First-principles data

compound	case	method	remark	O 1s BE shift (initial state only) vs. mean O BE of the defect-free film [eV]	initial-state contribution to the O 1s binding energy shift, referenced to the same atom with no defect present [eV]
amorphous form of InGaZnO4	O atom (bonded to 2 In and 2 Zn; 3.55 Å from the defect) at interstitial H (charge -1; as a hydroxyl; nearest metals Ga at 2.2 Å, Ga at 2.5 Å, Ga at 2.7 Å, Zn at 2.8 Å and In at 3.0 Å)	r²SCAN	not checked against measurements; a learned potential made the glass; metals trap two of the electrons, and in HSE06 such forms are almost never as stable as charge +1; includes a lasting rearrangement of the glass; without the cell's charged background, about 0.2 eV higher per unit of positive charge; with the core hole its sign may differ	-0.79	-0.27